DFT results

According to r2SCAN+rVV10 with HSE06 band edges, C$_\text{P}$ in hexagonal SrIn$_2$P$_2$ (space group #194) (in the growth environment that most promotes this defect) has a formation energy in the 0 charge state with the Fermi level at the valence band maximum of 2.31 eV and a formation energy in the -1 charge state with the Fermi level at the valence band maximum of 2.33 eV.
At the r2SCAN with HSE06 band edges level, F$_\text{S}$ in monoclinic Na$_2$Cu$_2$ZrS$_4$ (space group #12) (4i site, fractional coordinates 0.49, 0, 0.25, growth regime where this defect forms most readily) (remark: further charges may be stable) shows a formation energy in the +1 charge state with the Fermi level at the valence band maximum of 0.78 eV.
According to r2SCAN with HSE06 band edges, Mg$_\text{Na}$ in triclinic Na$_4$PbO$_4$ (space group #2) (2i site, fractional coordinates 0.25, 0.75, 0.99, growth regime where this defect forms most readily) (remark: further charges may be stable) has a formation energy in the +1 charge state with the Fermi level at the valence band maximum of -1.35 eV and a formation energy in the -1 charge state with the Fermi level at the valence band maximum of 4.01 eV.
According to r2SCAN+rVV10 with HSE06 band edges, Mg$_\text{Pr}$ in monoclinic Cs$_3$Pr$_2$PmS$_6$ (space group #12) (in the growth environment that most promotes this defect) (remark: further charges may be stable) has a formation energy in the +3 charge state with the Fermi level at the valence band maximum of -0.24 eV, a formation energy in the +2 charge state with the Fermi level at the valence band maximum of 0.51 eV, a formation energy in the +1 charge state with the Fermi level at the valence band maximum of 0.86 eV and a formation energy in the -1 charge state with the Fermi level at the valence band maximum of 2.54 eV.
According to r2SCAN with HSE06 band edges, F$_\text{O}$ in hexagonal Ga(IO$_3$)$_3$ (space group #173) (6c site (0.05, 0.22, 0.89), in equilibrium with the host's decomposition products) has a formation energy in the +1 charge state with the Fermi level at the valence band maximum of -1.42 eV, a formation energy in the 0 charge state with the Fermi level at the valence band maximum of 1.55 eV and a formation energy in the -1 charge state with the Fermi level at the valence band maximum of 4.09 eV.
According to r2SCAN+rVV10 with HSE06 band edges, V$_\text{N}$ in triclinic C$_{10}$H$_6$N$_2$O$_4$ (space group #2) (chemical potentials from equilibrium with the compound's decomposition products, position 2i, (x, y, z) = (0.42, 0.03, 0.19)) has a formation energy in the +1 charge state with the Fermi level at the valence band maximum of 1.00 eV, a formation energy in the 0 charge state with the Fermi level at the valence band maximum of 1.11 eV and a formation energy in the -1 charge state with the Fermi level at the valence band maximum of 3.47 eV.
At the r2SCAN with HSE06 band edges level, N$_\text{O}$ in triclinic La$_2$Si$_2$O$_7$ (space group #1) (at (0.56, 0.63, 0.11) on Wyckoff site 1a, growth optimized to form this defect) shows a formation energy in the +3 charge state with the Fermi level at the valence band maximum of -1.47 eV, a formation energy in the +2 charge state with the Fermi level at the valence band maximum of -1.14 eV, a formation energy in the 0 charge state with the Fermi level at the valence band maximum of 1.98 eV and a formation energy in the -1 charge state with the Fermi level at the valence band maximum of 4.07 eV.
At the r2SCAN with HSE06 band edges level, As on Se's site in RuSe2 (space group Pa-3) (in the growth that favours it most) shows a formation energy in the 0 charge state with the Fermi level at the valence band maximum of 1.66 eV and a formation energy in the -1 charge state with the Fermi level at the valence band maximum of 1.69 eV.